At the r2SCAN+rVV10 level, GaPHI (No. 156) shows a formation energy of -0.34 eV/atom.
At the r²SCAN level, WC-type vanadium(III) nitride (No. 187) shows a calculated band gap of 0.00 eV. Experiment gives VN (NaCl type, Fm-3m) a band gap of 0 eV (a metal, no gap).